DFT results

formula & symmetry & case & experimental value & functional & remark & result \\
\hline
orthorhombic LaAgZn$_{2}$ & #62 & - & - & r2SCAN+SOC & - & D(E) averaged from about 0.4 eV below to about 0.4 eV above E$_{F}$ 0.666 states/eV per atom \\
orthorhombic Y$_{6}$Rh$_{4}$Zn$_{3}$Au$_{3}$ & #38 & - & - & PBEsol & - & D(E) averaged from about 0.4 eV below to about 0.4 eV above E$_{F}$ 0.657 states/eV per atom; mixing enthalpy with respect to P$\bar{6}$2m Y$_{3}$Rh$_{2}$Au$_{3}$ and P$\bar{6}$2m Y$_{3}$Rh$_{2}$Zn$_{3}$ -11.65 meV atom⁻¹ \\
triclinic Os$_{2}$AlInO$_{8}$ & #2 & - & - & SCAN & - & D(E) averaged from about 0.4 eV below to about 0.4 eV above E$_{F}$ 0.241 states/eV per atom; spin polarisation in the vicinity of the Fermi level -0.41 %; maximum atom-resolved spin moment 0.936 μ_B \\
MgPt2Pd8 & P-1 & neutral Pd vacancy (site 4 of 4), 33-atom cell & - & r2SCAN & - & D(E) averaged from about 0.4 eV below to about 0.4 eV above E$_{F}$ 1.219 states/eV per atom \\
tetragonal Yb$_{2}$SnGe$_{2}$ & #127 & Zn substitutional on Ge (Zn$_{Ge}$), 1/12 substitution & - & HISS & doubtful & D(E) averaged from about 0.4 eV below to about 0.4 eV above E$_{F}$ 0.312 states/eV per atom \\
rhombohedral Ca$_{2}$PtNi$_{3}$ & #166 & Ba substitutional on Ca (Ba$_{Ca}$), 1/8 substitution & - & PBEsol & - & D(E) averaged from about 0.4 eV below to about 0.4 eV above E$_{F}$ 0.751 states/eV per atom \\
hexagonal Ba$_{2}$Ga$_{3}$Si & #187 & Sb substitutional on Si (Sb$_{Si}$), 1/4 substitution & - & SCAN+rVV10 & - & D(E) averaged from about 0.4 eV below to about 0.4 eV above E$_{F}$ 0.469 states/eV per atom \\
cubic Ni$_{2}$CuSb & #225 & neutral Cu vacancy defect (Vac$_{Cu}$), periodic cell with 32 atoms & - & r2SCAN+rVV10 & - & D(E) averaged from about 0.4 eV below to about 0.4 eV above E$_{F}$ 0.508 states/eV per atom \\
CaCoGa4 & P21/m & Ni substituting for Co, 1 in 4 & - & WC & - & D(E) averaged from about 0.4 eV below to about 0.4 eV above E$_{F}$ 0.459 states/eV per atom \\
orthorhombic IrCo$_{5}$Al$_{2}$ & #38 & neutral antisite Co on the Al sublattice (Co$_{Al}$) (site 1 of 2), periodic cell with 32 atoms & - & vdW-DF2 & - & D(E) averaged from about 0.4 eV below to about 0.4 eV above E$_{F}$ 1.323 states/eV per atom; spin polarisation in the vicinity of the Fermi level -50.11 %; total spin moment per cell 29.49 μ_B; maximum atom-resolved spin moment 1.446 μ_B \\
AlB2-type MnB2 & P6/mmm & - & ordered moment = 2.6 μB (for Mn, 77 K) & optB86b-vdW & - & D(E) averaged from about 0.4 eV below to about 0.4 eV above E$_{F}$ 0.275 states/eV per atom; maximum atom-resolved spin moment 2.360 μ_B \\
cubic Zr$_{3}$Zn$_{3}$N & #227 & O substitutional on N (O$_{N}$), 1/4 substitution & - & SOGGA & doubtful: the average over energy may be far from the value at the Fermi level itself, and can even change the other way & D(E) averaged from about 0.4 eV below to about 0.4 eV above E$_{F}$ 0.654 states/eV per atom \\
hexagonal ZrNb$_{5}$N$_{6}$ & #187 & O substitutional on N (O$_{N}$) (site 1 of 3), 1/24 substitution & - & PBEsol & - & D(E) averaged from about 0.4 eV below to about 0.4 eV above E$_{F}$ 0.254 states/eV per atom \\
tetragonal Hf$_{2}$CoAl$_{8}$ & #123 & neutral Al vacancy defect (Vac$_{Al}$) (site 1 of 3), periodic cell with 33 atoms & - & r2SCAN+SOC & - & D(E) averaged from about 0.4 eV below to about 0.4 eV above E$_{F}$ 0.325 states/eV per atom \\
monoclinic HfSnPt$_{2}$Se$_{8}$ & #12 & neutral Se vacancy defect (Vac$_{Se}$) (site 2 of 4), periodic cell with 24 atoms & - & optB88-vdW & - & D(E) averaged from about 0.4 eV below to about 0.4 eV above E$_{F}$ 0.282 states/eV per atom \\
NbMo$_{2}$SSe$_{5}$ & - & two-dimensional (2D) nanosheet & - & rMS-RPBEl & - & D(E) averaged from about 0.4 eV below to about 0.4 eV above E$_{F}$ 0.357 states/eV per atom \\
Zr6N2O & Pnnm & - & - & BEEF-vdW & - & D(E) averaged from about 0.4 eV below to about 0.4 eV above E$_{F}$ 0.704 states/eV per atom \\
CrB-type YSi & #63 & Lu substitutional on Y (Lu$_{Y}$), 1/16 substitution & - & PBEsol & - & D(E) averaged from about 0.4 eV below to about 0.4 eV above E$_{F}$ 0.536 states/eV per atom \\
hexagonal Ti$_{2}$GaN & #194 & Bi substitutional on Ti (Bi$_{Ti}$), 1/16 substitution & - & BEEF-vdW & - & D(E) averaged from about 0.4 eV below to about 0.4 eV above E$_{F}$ 0.491 states/eV per atom \\
triclinic Y$_{3}$RhSi$_{3}$ & #2 & neutral Si vacancy defect (Vac$_{Si}$) (next to 3 Rh, 1 Si and 5 Y), periodic cell with 28 atoms & - & BEEF-vdW & - & D(E) averaged from about 0.4 eV below to about 0.4 eV above E$_{F}$ 0.615 states/eV per atom \\
trigonal BaInTeO$_{6}$ & #149 & neutral O vacancy defect (Vac$_{O}$), periodic cell with 27 atoms & - & r2SCAN & - & D(E) averaged from about 0.4 eV below to about 0.4 eV above E$_{F}$ 0.555 states/eV per atom \\
trigonal Hf$_{3}$TiAs$_{4}$ & #156 & Nb substitutional on Ti (Nb$_{Ti}$), 1/4 substitution & - & optB88-vdW & - & D(E) averaged from about 0.4 eV below to about 0.4 eV above E$_{F}$ 0.395 states/eV per atom \\
tetragonal FeCoPtNi$_{5}$ & #123 & neutral Ni vacancy defect (Vac$_{Ni}$) (next to 4 Fe and 8 Ni), periodic cell with 32 atoms & - & r2SCAN & - & D(E) averaged from about 0.4 eV below to about 0.4 eV above E$_{F}$ 0.825 states/eV per atom; spin polarisation in the vicinity of the Fermi level -64.68 %; total spin moment per cell 34.9 μ_B; maximum atom-resolved spin moment 3.108 μ_B \\
Pd4Cu3As & I4/mmm & neutral Pd-on-Cu antisite (next to 1 As, 5 Cu and 8 Pd), 32-atom cell & - & r2SCAN & - & D(E) averaged from about 0.4 eV below to about 0.4 eV above E$_{F}$ 0.398 states/eV per atom \\
tetragonal Ba$_{4}$As & #87 & - & - & HSE06 & - & D(E) averaged from about 0.4 eV below to about 0.4 eV above E$_{F}$ 0.758 states/eV per atom \\
Mg3AuN & Pm-3m & substitutional Cl on the N site (ClN), 1-in-8 replacement & - & LDA & doubtful & D(E) averaged from about 0.4 eV below to about 0.4 eV above E$_{F}$ 0.311 states/eV per atom \\
orthorhombic Ba$_{4}$Mg$_{3}$ZnGe$_{4}$ & #44 & - & - & PBEsol & - & D(E) averaged from about 0.4 eV below to about 0.4 eV above E$_{F}$ 0.297 states/eV per atom; mixing enthalpy with respect to P63/mmc BaZnGe and P63/mmc BaMgGe 12.02 meV atom⁻¹ \\
trigonal W$_{2}$TiMoTe$_{8}$ & #156 & Sb substitutional on Te (Sb$_{Te}$) (site 8 of 8), 1/24 substitution & - & r2SCAN+rVV10 & - & D(E) averaged from about 0.4 eV below to about 0.4 eV above E$_{F}$ 0.321 states/eV per atom \\
IrRh2Al3 & P4/mmm & neutral Ir-on-Al antisite (next to 8 Rh), 24-atom cell & - & HSE03 & - & D(E) averaged from about 0.4 eV below to about 0.4 eV above E$_{F}$ 0.308 states/eV per atom \\
orthorhombic Y$_{4}$AsSb$_{3}$ & #65 & - & - & LDA & - & D(E) averaged from about 0.4 eV below to about 0.4 eV above E$_{F}$ 0.162 states/eV per atom \\
tetragonal Ir$_{2}$Rh$_{9}$Pt & #123 & - & - & HSE03 & - & D(E) averaged from about 0.4 eV below to about 0.4 eV above E$_{F}$ 1.006 states/eV per atom \\
Zr6IrSb2 & P-62m & As substituting for Sb, 25% As & - & BEEF-vdW & - & D(E) averaged from about 0.4 eV below to about 0.4 eV above E$_{F}$ 0.825 states/eV per atom \\